Computed values

formula	functional	remark	result
P-6m2 NbN(10-10) on F-43m SiC(110)	r²SCAN+rVV10 with HSE06 band edges	this method failed a lab check: a barrier's change between two metals on one substrate	n-SBH 1.08 eV; p-SBH 1.15 eV
Pm-3m RuAl(100) on P-4m2 Si3Ge(110) [diamond structure (100)]	r²SCAN+rVV10	this method failed a lab check: work of separation	interface separation energy 5.82 J m⁻²